Simulation summary

Task: estimate the transition-state theory on optB88-vdW//r2SCAN+rVV10 result for the reaction C4H7O* + H2 → butanal + H* at a full inhibitor layer of butanal (bound by butanal → C4H7O* + ½ H2; 5.6 per nm²) on pristine TiN(100) (at a gas pressure of 10 Pa, in a 1.78 nm² simulation cell) (remark: r2SCAN+rVV10 missed its lab check on layers' densities and losses; the loss may only thin the layer).
Answer: log10 of the site-normalised net rate (s⁻¹) at 150 °C, parallel reactions not considered -12.4, log10 of the site-normalised net rate (s⁻¹) at 250 °C, parallel reactions not considered -8.3, log10 of the site-normalised net rate (s⁻¹) at 350 °C, parallel reactions not considered -5.7 and log10 of the site-normalised net rate (s⁻¹) at 450 °C, parallel reactions not considered -3.8

Task: estimate the transition-state theory on optB88-vdW//r2SCAN+rVV10 result for the reaction O-H* + RuO4 → O-RuO3(OH)* on hydroxylated rutile SnO2(110) (4.7 terminal and 4.7 bridging OH per nm²) (at a gas pressure of 10 Pa, in a 1.29 nm² simulation cell) (remark: r2SCAN+rVV10 missed its lab check on sticking probabilities; includes a surface proton's move; sensitive to the slab's thickness; the product can fall back, so it assumes a further step that takes 1 s; the product is barely a minimum).
Answer: log10 of the site-normalised net rate (s⁻¹) at 150 °C, parallel reactions not considered -20.6, log10 of the site-normalised net rate (s⁻¹) at 250 °C, parallel reactions not considered -19.1, log10 of the site-normalised net rate (s⁻¹) at 350 °C, parallel reactions not considered -18.1 and log10 of the site-normalised net rate (s⁻¹) at 450 °C, parallel reactions not considered -17.4